With r²SCAN+rVV10, we obtain for BaCeCuSe2S in Cmcm an energy above hull of 0.0 meV/atom, a cohesive energy of 5.08 eV/atom and a density of 5.70 g/cm³.
With r²SCAN+rVV10, we obtain for CsCu3TiSe4 in P2_1/m an elastic constant (C46) of -0.1 GPa.
With DFT (r2SCAN), we obtain for Ca4Rh8P7 in P2_1/m an energy of formation of -1.11 eV/atom.
With DFT (r2SCAN), we obtain for Y3PS6 in Cmc2_1 an energy above hull of 108 meV/atom, a cohesive energy of 5.12 eV/atom and a density of 3.42 g/cm³.